First-principles data

## rhombohedral Ga₃Al₅P₇As [#160], B replacing Ga (B_Ga) (site 1 of 3), 1 in 9
B1WC results
calculated widest DOS gap near the Fermi level EF: 2.149 eV
calculated E_gap (HOMO-LUMO): 2.149 eV

## Cd5Hg3Te8 [Fmm2], Tl substituting for Hg (site 1 of 2), 1 in 6
hybrid DFT (HSE06) results
calculated widest DOS gap near the Fermi level EF: 0.419 eV
calculated E_gap (HOMO-LUMO): 0.000 eV

## monoclinic In₆GaP₄As₃ [#8], neutral H at an interstitial site (Hᵢ), 28-atom cell
hybrid DFT (HSE06) results
calculated widest DOS gap near the Fermi level EF: 0.739 eV
calculated E_gap (HOMO-LUMO): 0.000 eV

## RaMn2O3 [C2/m], Cr substituting for Mn, 1 in 12
r²SCAN0 results
calculated widest DOS gap near the Fermi level EF: 3.330 eV
calculated E_gap (HOMO-LUMO): 3.330 eV
net magnetic moment of the simulation cell (spin only): 1 Bohr magnetons
largest local magnetic moment (spin contribution): 4.308 Bohr magnetons

## tetragonal K₂Ca₂SbBi [#99]
hybrid DFT (HSE06) results
calculated widest DOS gap near the Fermi level EF: 1.763 eV
calculated E_gap (HOMO-LUMO): 1.763 eV

## tetragonal SnHg₃Se₄ [#121]
hybrid DFT (HSE06) results
calculated widest DOS gap near the Fermi level EF: 0.731 eV
calculated E_gap (HOMO-LUMO): 0.731 eV

## tetragonal ZnGaAlS₄ [#82]
DD-PBE0 results
calculated widest DOS gap near the Fermi level EF: 4.341 eV
calculated E_gap (HOMO-LUMO): 4.341 eV

## cubic CuBC₄N₄ [#215], As replacing B (As_B), 1 in 4
B1WC results
calculated widest DOS gap near the Fermi level EF: 3.861 eV
calculated E_gap (HOMO-LUMO): 3.861 eV

## Na2AgSbBr6 [R3], neutral Ag vacancy, 40-atom cell
DFT (PBEsol) results
calculated widest DOS gap near the Fermi level EF: 1.660 eV
calculated E_gap (HOMO-LUMO): 0.000 eV

## Zn2Si2As3Sb [C2], Bi substituting for Sb, 1 in 4
hybrid DFT (HSE06) results
calculated widest DOS gap near the Fermi level EF: 1.330 eV
calculated E_gap (HOMO-LUMO): 1.330 eV

## CdHgZn4S6 [P3m1]
hybrid DFT (HSE06) results
calculated widest DOS gap near the Fermi level EF: 1.967 eV
calculated E_gap (HOMO-LUMO): 1.967 eV

## orthorhombic Cd₈S₅SeTe₂ [#25], Hg replacing Cd (Hg_Cd) (site 1 of 6), 1 in 16
DD-RSH-CAM results
calculated widest DOS gap near the Fermi level EF: 1.569 eV
calculated E_gap (HOMO-LUMO): 1.569 eV